Computed values

Ba6Si2Bi (Immm, No. 71)
functional: r²SCAN
magnetization: 0.024 T
degree of spin polarisation at the Fermi energy: -52 %

Ca2Pd4AgAs3 (P-4m2)
functional: r²SCAN
shortest Pd–As bond length: 2.38 Å
shortest Pd–Ag bond length: 2.63 Å
shortest Ca–Pd bond length: 3.22 Å

Sc5Hf5Sn6 (Amm2, No. 38)
functional: r²SCAN
Sc 3d PDOS at E_F (states/eV/Sc atom): 0.80
Hf 5d PDOS at E_F (states/eV/Hf atom): 0.61
Sn 5s PDOS at E_F (states/eV/Sn atom): 0.003
Sn 5p PDOS at E_F (states/eV/Sn atom): 0.053

Ba3SrU2O9 (C2, No. 5)
functional: r²SCAN+U
stiffness coefficient c46: -3.0 GPa

Zr3TiC2Sb2 (P3m1, No. 156)
functional: r²SCAN
shortest Ti–C bond length: 2.23 Å
shortest Zr–C bond length: 2.32 Å
shortest Ti–Sb bond length: 2.87 Å
shortest Zr–Sb bond length: 3.02 Å

Ba4LaTi5O15 (C2/m, No. 12)
functional: r²SCAN+U
Ba 5d PDOS at E_F (states/eV/Ba atom): 0.018
La 5d PDOS at E_F (states/eV/La atom): 0.024
La 4f PDOS at E_F (states/eV/La atom): 0.028
Ti 3d PDOS at E_F (states/eV/Ti atom): 0.63
O 2p PDOS at E_F (states/eV/O atom): 0.013

Ba5Ru2O9(O2) (C2/c, No. 15)
functional: r²SCAN
effective mass of electrons along the crystallographic b axis: 2.7 m_0
a-axis electron effective mass: 7.7 m_0

B3AsO6 (C2, No. 5)
functional: r²SCAN with spin–orbit coupling
spin splitting of the valence band: 3 meV
CB spin splitting: 18 meV
linear spin-splitting coefficient of the conduction band: 0.13 eV Å

LaNi3PtB (P6/mmm, No. 191)
functional: r²SCAN
CIELAB lightness: 80
redness (a*): 0.00
CIELAB b*: 2
C*_ab: 2

Ag2HgSnTe2S2 (C2, No. 5)
functional: r²SCAN+rVV10
Ag-site V_zz: -7.26 ×10²¹ V/m²
η of the EFG at Ag: 0.49
Sn-site V_zz: -1.28 ×10²¹ V/m²
η of the EFG at Sn: 0.66
Te-site V_zz: 37.6 ×10²¹ V/m²
η of the EFG at Te: 0.99

CaRuO3 (calcium ruthenium trioxide) (Pnma, No. 62)
functional: r²SCAN
computed E_CBM − E_VBM in the gapped spin channel: 1.45 eV

C11H18EuI2N4O3 (P-1)
functional: r²SCAN+rVV10
Eu magnetic moment: 6.51 μ_B

K2HfBr6 (potassium hexabromohafnate) (P2_1/c, No. 14)
functional: r²SCAN+rVV10 shifted to the HSE06 gap
a-axis refractive index at 589 nm: 1.91
n_b(589 nm): 1.91
refractive index at 589 nm normal to the ab plane: 1.92

CdSb2Se4 (C2/m, No. 12)
functional: r²SCAN+rVV10
in-plane electron mass: 0.20 m_0
m_e* (DOS): 0.36 m_0
effective density of states in the conduction band at room temperature: 5.5e+18 cm⁻³
E_CB2 − E_CB1: 0.71 eV
hole effective mass: 0.60 m_0
effective mass of holes within the layers: 0.60 m_0

K2MgNp3O12 (P-1, No. 2)
functional: r²SCAN+U
convex hull distance ΔE_hull: 89 meV/atom
theoretical density: 5.26 g cm⁻³

Ca2Ni3IrAs4 (P-4m2, No. 115)
functional: r²SCAN
d(log moment)/d(log volume): 3.54
incompressibility K: 116 GPa

CaPdZn3 (Cmcm, No. 63)
functional: r²SCAN
imaginary part of the interband dielectric function at 0.5 eV: 118
imaginary part of the interband dielectric function at 0.75 eV: 66
imaginary part of the interband dielectric function at 1 eV: 48
imaginary part of the interband dielectric function at 1.25 eV: 27
imaginary part of the interband dielectric function at 1.5 eV: 18
imaginary part of the interband dielectric function at 2 eV: 13

CsRb2GaO3 (C2/m, No. 12)
functional: r²SCAN shifted to the HSE06 gap
long-wavelength refractive index: 1.73
ε_∞: 3.00
real part of the complex refractive index at 589 nm: 1.76
Δn(λ → ∞): 0.031
birefringence (λ = 589 nm): 0.034
constringence: 33

TaMnCo (Imma, No. 74)
functional: r²SCAN
atomic volume: 13 Å³/atom

CoPd2O6 (P-31m, No. 162)
functional: r²SCAN+U+rVV10
Co-site V_zz: 12.2 ×10²¹ V/m²
η of the EFG at Co: 0.01
Co NQCC (absolute value): 124 MHz
highest nuclear quadrupole resonance frequency of cobalt: 26.6 MHz
O-site V_zz: -4.92 ×10²¹ V/m²
η of the EFG at O: 0.08

La2MnNi3Ge4 (P-4m2, No. 115)
functional: r²SCAN
atomic volume: 18 Å³/atom

HoPtF7 (P2_1/c, No. 14)
functional: r²SCAN
remark: 4f levels left out
computed energy gap: 2.9 eV

Ca5Ti2N6 (P-1)
functional: r²SCAN
shortest Ti–N bond length: 1.85 Å
shortest Ca–N bond length: 2.27 Å

AgSO4·H2O (P-1, No. 2)
functional: r²SCAN shifted to the HSE06 gap
index of refraction at 25° to the b-axis for a wavelength of 589 nm: 1.91
principal refractive index at 589 nm (axis inclined 61° to c): 2.24
index of refraction at 36° to the a-axis for a wavelength of 589 nm: 2.85